Computed values

Q: What does a test of r2SCAN's magnetic order (no splitting calculated) give for ZrVF6 (Fm-3m)?
A: The average altermagnetic spin splitting (HSE06) is 0.000 eV.

Q: What does a test of r2SCAN's magnetic order (no splitting calculated) give for FeTiO3 (iron(II) titanate) (R3c, no. 161)?
A: The average altermagnetic spin splitting (HSE06) is 0.000 eV.

Task: estimate the a study of an altermagnet's splitting in HSE06 (with r2SCAN+U's k-mesh correction) result for Cl1 Co1 I1 (I212121, no. 24).
Answer: average altermagnetic spin splitting (HSE06) 0.058 eV

Q: What does a test of r2SCAN+U's magnetic order (no splitting calculated) give for F3 Fe1 Ni1 O1 (P-421m, no. 113)?
A: The average altermagnetic spin splitting (HSE06) is 0.000 eV.

Q: What does a study of an altermagnet's splitting in HSE06 (with PBE+U's k-mesh correction) give for F4 Fe1 Li1 (P-421m, no. 113)?
A: The average altermagnetic spin splitting (HSE06) is 0.044 eV.

Q: What does a study of an altermagnet's splitting in HSE06 (with r2SCAN+U+rVV10's k-mesh correction) give for Co2CrI6 (Pnnm)?
A: The average altermagnetic spin splitting (HSE06) is 0.044 eV.

Q: What does a study of an altermagnet's splitting in HSE06 (with r2SCAN+U's k-mesh correction) give for F6 Mn2 Ni1 (P42/mnm, no. 136) (remark: from a coarse k-mesh)?
A: The average altermagnetic spin splitting (HSE06) is 0.052 eV.

Task: estimate the a test of r2SCAN's magnetic order (no splitting calculated) result for CuAs2O4 (copper(II) metaarsenite) (P42/mbc, no. 135).
Answer: average altermagnetic spin splitting (HSE06) 0.000 eV

Task: estimate the a test of r2SCAN's magnetic order (no splitting calculated) result for Ca1 O5 V4 (I4/m, no. 87).
Answer: average altermagnetic spin splitting (HSE06) 0.000 eV

Task: estimate the a study of an altermagnet's splitting in HSE06 (with r2SCAN+U's k-mesh correction) result for Co2V2O7 (Fdd2) (remark: from a coarse k-mesh).
Answer: average altermagnetic spin splitting (HSE06) 0.055 eV

Task: estimate the a study of an altermagnet's splitting in HSE06 (with r2SCAN+U+rVV10's k-mesh correction) result for Mn2I3F (C2) (remark: from a coarse k-mesh).
Answer: average altermagnetic spin splitting (HSE06) 0.059 eV

Q: What does a study of an altermagnet's splitting in HSE06 (with r2SCAN+U's k-mesh correction) give for Co1 K1 O2 (P41212, no. 92)?
A: The average altermagnetic spin splitting (HSE06) is 0.025 eV.